Computed values

With optPBE-vdW, we obtain for a neutral Te vacancy (V_{Te}) in Y₈Si₃Te₃Se (R3̄m, No. 166) (30-atom cell) a near-Fermi-level density of states (DOS, window half-width ≈ 0.4 eV) of 0.505 states/eV per atom.